Compound & Space group & System & Method & Remark & Result & expt. \\
\hline
HfZr3O8 & C2/m & at 8 GPa & DFT (r2SCAN) & - & maximum first-shell Hf–neighbour separation r_max 2.169 Å; volume strain εV -2.833 % & - \\
Ge2NCl & - & sheet, +1% biaxial strain in its plane & CHGNet 0.3.0 (machine-learned potential) & doubtful: it relaxed to a cell whose proportions differ from the given one's by over 8% & strain energy 0.448 meV/atom; mean in-plane 2D stress (positive = tensile) 0.259 N/m & - \\
In2GaAs3 & P63mc & -1% biaxial strain in the (0001) plane & DFT (LDA) & - & calculated VBM–CBM gap 0.0 eV & - \\
As & - & sheet, +3% uniaxial strain in its plane, at right angles to a shortest lattice vector & DFT (LDA) & - & electron effective mass m* 0.38 m_0 & - \\
karrooite (Ti2MgO5) & - & +2% biaxial strain in the (100) plane & DFT-PBEsol & - & strain energy 6.808 meV/atom; mean biaxial stress (tension positive) 4.768 GPa & - \\
PbGe & F-43m & - & DFT (r2SCAN) & - & V/N 32 Å³ per atom & - \\
GeS2 & - & sheet & DFT-PBE & - & VBM depth below vacuum 5.7 eV & - \\
Cu2VGe & P4/mmm & - & DFT-PBE & - & formation energy -0.1 eV/atom & - \\
GePbC & P3m1 & - & DFT-PBE & doubtful: it includes the strain energy of another functional's geometry & formation energy 0.9 eV/atom & - \\
β-P4S5 & - & - & r2SCAN+D3(BJ) & - & calculated Eg^dir 2.577 eV & - \\
W2MoCrN4 & P-3m1 & -1% uniaxial strain along [0001] & DFT (r2SCAN) & doubtful & ⟨ε⊥⟩ 0.235 % & - \\
Ta3HfSi4 & Pmm2 & at 10 GPa & DFT-PBEsol & - & electronic DOS in a window of about ±0.2 eV centered on the Fermi energy 0.405 states/eV per atom & - \\
ordered In0.5Ga0.5P0.5Sb0.5 & R3m & -1.6% uniaxial strain along [0001] & DFT-PBE & - & electronic DOS in a window of about ±0.2 eV centered on the Fermi energy 0.142 states/eV per atom & - \\
dwornikite (H2NiSO5) & - & +2% uniaxial strain along [001], other dimensions held & DFT (LDA) & - & max. atomic spin moment ms 1.600 μB & - \\
berthierite (FeSb2S4) & Pnma & +2.4% biaxial strain in the (001) plane & PBE0 & - & calculated Eg^dir 2.568 eV & - \\
MgYGaSnN4 & Pm & on the lattice of MgInGaSnN4 & PBE0 & - & calculated VBM–CBM gap 3.0 eV & - \\
ordered MoS1.5Se0.5 & - & sheet, +2% biaxial strain in its plane & vdW-DF-cx & doubtful & VBM depth below vacuum 6.0 eV & - \\
Fe2SnSi & P-6m2 & at 3 GPa & DFT-PBEsol & - & V/N 14 Å³ per atom & - \\
NbTiCrN3 & P3m1 & -2% biaxial strain in the (11-20) plane & DFT-PBEsol & - & a 2.972 Å; lattice constant c 7.079 Å; theoretical density 7.078 g/cm³; average distance from each atom to its closest neighbor 2.045 Å; shortest bond length from N to its first coordination sphere 2.007 Å; maximum first-shell N–neighbour separation r_max 2.176 Å & - \\
LaCl3 & P63/m & on the lattice of LaBr3 & PBE0 & - & calculated Eg^dir 6.214 eV & LaCl3 (hexagonal, P63/m): band gap = 7.0 eV (single crystal, Ce-doped) \\
FePd3 & Pm-3m & on the lattice of Co3Fe & DFT-PBEsol & - & net spin moment 0.9 μ_B/atom & unstrained FePd3 (Cu3Au type, Pm-3m): saturation moment per atom = 1.1 μB (atomically ordered, low temperature) \\
RhMnLiO4 & Imma & +2% uniaxial strain along [100], other dimensions held & DFT-PBEsol & - & net spin moment 0.4 μ_B/atom & - \\
HfZr2TiO8 & Cmm2 & -3% biaxial strain in the (001) plane & DFT (r2SCAN) & - & maximum first-shell O–neighbour separation r_max 2.117 Å; ε⊥ (normal to the (001) plane) 2.157 % & - \\
ZnAlInO4 & R3m & - & SevenNet-l3i5 (machine-learned potential) & - & V/N 12 Å³ per atom & - \\
ordered Ga0.5Al0.5N & R3m & - & hybrid DFT (HSE06) & - & calculated VBM–CBM gap 3.8 eV & - \\
Ge3BrI5 & P3m1 & - & DFT (LDA) & - & V/N 32 Å³ per atom & - \\
double perovskite Cs2AgInF6 & Fm-3m & - & PBEsol+D3 & doubtful & hole eff. mass (directional harmonic avg.) 1.860 m_0 & - \\
Li6PBi & P-6m2 & +0.75% biaxial strain in the (0001) plane & DFT-PBE & - & lowest zone-center optical phonon frequency (negative if imaginary) 77.10 1/cm & - \\
Mg3As2 & Pn-3m & - & DFT-PBEsol & without LO-TO splitting & ω_max(Γ) 356 1/cm & - \\
ordered In0.5Ga0.5P0.5As0.5 & P3m1 & +1.2% biaxial strain in the (0001) plane & GFN1-xTB (tight binding) & - & strain energy 2.652 meV/atom; mean biaxial stress (tension positive) 1.420 GPa & - \\
Cd2SeTe & R3m & - & bond-order (force field) & - & V/N 31 Å³ per atom & - \\
Co5PtFeMn & Pmmm & - & DFT (LDA) & - & net spin moment 1.2 μ_B/atom & - \\